DFT results

Compound, Symmetry, System, Theory, Remark, Highest-frequency Γ mode without LO–TO splitting [1/cm]
InGaAlSb3, "P3m1, No. 156", -, optB88-vdW, without LO-TO splitting, 300
Ti2MnFe, "P4/mmm, No. 123", biaxially strained by +2.25% in the (001) plane, CHGNet 0.3.0 (machine-learned potential), without LO-TO splitting, 253